Computed values

## clean (111) surface of platinum, HfI4 adsorbed, 1.07 nm² cell
r2SCAN+rVV10 results
remark: its electronic state is in doubt
shortest distance from the molecule's Hf to the surface's Pt: 2.58 Å
shortest distance from the molecule's I to the surface's Pt: 2.67 Å
elongation of the molecule's most stretched Hf-I bond on adsorption: 16 %
net Bader charge of the adsorbed molecule: 1.00 e